Calculated properties

Q: What does LDA on r2SCAN+rVV10 geometries give for an isolated slab with 6 metal-atom layers built from bulk P21/c HfO2 in the (-111) orientation (clean film with 2 Dy on the Hf sublattice and 1 O vacancy per cell (A = 44 Å²), Dy in the cation layer nearest the vacuum) (remark: the same calculation in r2SCAN+rVV10 missed its lab check)?
A: The segregation energy from the film's middle (negative if favorable) is -1.131 eV per Dy.